Computed values

According to HSE06, Fr3Ni2F7 (I4/mmm) has a theoretical direct band gap of 6.05 eV and a theoretical fundamental gap including spin–orbit effects of 5.62 eV. At the r²SCAN level, tetragonal Sc5Co2Te (I4/mcm, #140) shows a magnitude of the spin contribution to the cobalt magnetic moment in the presence of SOC of 0.71 Bohr magnetons and a total m_s (with SOC) of 1.11 μB per formula unit. At the r²SCAN level, hexagonal Zr2CuAl3 (P6/mmm, #191) shows a shortest Cu–Al distance of 2.42 angstrom and a shortest Zr–Al distance of 2.94 angstrom. According to r²SCAN+rVV10, triclinic C15H11NO2S (P-1, #2) has a formation energy relative to the convex hull of 209 meV per atom, a cohesive energy of 5.27 eV/atom and a ρ of 1.49 g/cm³. At the r²SCAN+rVV10 level, LiTl3O2 (C2/m) shows a Li-site V_zz of 0.055 ×10²¹ V/m², a lithium electric field gradient (EFG) asymmetry parameter of 0.73, an abs(C_Q) for Li of 0.053 MHz and a highest ν_NQR(Li) of 0.029 MHz. According to r²SCAN, cubic TaCoIrAl (F-43m, #216) has a B_0 of 236 GPa. At the r²SCAN level, hexagonal YPt4Ga6 (P-6m2, #187) shows a real relative permittivity (n² − k²) at 633 nm of -11 and an imaginary permittivity ε″ at 633 nm of 20. At the r²SCAN+rVV10 level, tetragonal Li3SbSe4 (I-42m, #121) shows an electron effective mass for density of states calculations of 1.3 m_0, an electron effective density of states (Nc) at 300 K of 3.6e+19 cm⁻³, an energy separation to the next conduction band of 1.09 eV, a hole mass of 1.2 m_0, a m*_DOS,h of 2.7 m_0 and a valence-band effective DOS at 300 K of 1.1e+20 cm⁻³. At the r²SCAN level, rhombohedral ThHfFe2H6 (R-3m, #166) shows a hole effective mass in the ab plane of 1.3 m_0 and a hole effective mass along the c axis of 3.1 m_0. At the r²SCAN+U level, tetragonal K3ZnNi2F9 (P4/mmm, #123) shows a formation energy relative to the convex hull of 1 meV per atom and a ρ of 4.00 g/cm³. At the r²SCAN level, orthorhombic MgAgGa6 (Cmmm, #65) shows a ρ × λ (worst axis) of 8.79 ×10⁻¹⁶ Ω m². According to r²SCAN, Ba4LaTa3O12 (Im-3m) has an average volume per atom of 15.1 A^3/atom. According to r²SCAN+rVV10 shifted to the HSE06 gap, BaSrAs2 (P-62m) has a n_⊥c (λ = 589 nm) of 2.89 and a refractive index along the c axis at 589 nm of 4.56. According to r²SCAN, orthorhombic AgPdInO4 (Imma, #74) has an average volume per atom of 13.2 A^3/atom. According to r²SCAN+rVV10, orthorhombic FrCuNpTe3 (Cmcm, #63) has a shortest Cu–Te distance of 2.61 angstrom, a shortest Np–Te distance of 3.01 angstrom and a shortest Fr–Te distance of 3.85 angstrom. According to r²SCAN+U+rVV10, monoclinic TmCrCl6 (C2, #5) has an in-plane effective electron mass m*_e,∥ of 7.3 m_0, an electron effective mass for density of states calculations of 5.0 m_0, an electron effective density of states (Nc) at 300 K of 2.8e+20 cm⁻³, a separation between the lowest conduction band and the next one of the same spin of 0.05 eV, an energy of the opposite-spin conduction band minimum above the CBM of 1.16 eV and a hole mass of 3.7 m_0. According to r²SCAN, triclinic Ag4PdF7 (P1, #1) has a heat of formation of -1.27 eV/atom. According to r²SCAN, orthorhombic Ba3CrN3 (Cmcm, #63) has a ρ × λ (worst axis) of 75.1 ×10⁻¹⁶ Ω m². At the r²SCAN level, La2ScZnO (P4/mmm) shows a color coordinate L* of 82, an a* value of -4, a colour coordinate b* of 5 and a CIELAB chroma C* of 7. At the r²SCAN level, Remeika phase Yb3Co4Ge13 shows a mean atoms-in-molecules (AIM) charge on Yb of 1.41 e, a mean atoms-in-molecules (AIM) charge on Co of -0.42 e and a mean atoms-in-molecules (AIM) charge on Ge of -0.20 e. According to r²SCAN+rVV10, monoclinic La6SiS3Cl2 (C2/m, #12) has an average volume per atom of 26.1 A^3/atom. At the r²SCAN level, orthorhombic Y6AgAl5 (Cmmm, #65) shows a shear modulus G of 34.4 GPa, a Young's modulus E of 88.1 GPa, a Poisson's ratio ν of 0.28, a ρ of 4.54 g/cm³, a bulk modulus B of 67.3 GPa and an elastic anisotropy (universal index) of 3.8. At the r²SCAN level, TlCd2F5 (Cmcm) shows an electron effective mass along a of 0.64 m_0, an electron effective mass along the b axis of 0.78 m_0 and an electron effective mass m_e* along the c direction of 1.1 m_0. At the r²SCAN level, CaPd6Bi (P4/mmm) shows a 400–700 nm absorption cross section per volume of a sphere in water in the small-particle limit of 17 μm²/μm³ and a 700–1350 nm absorption cross section per volume of a sphere in water in the small-particle limit of 3.8 μm²/μm³.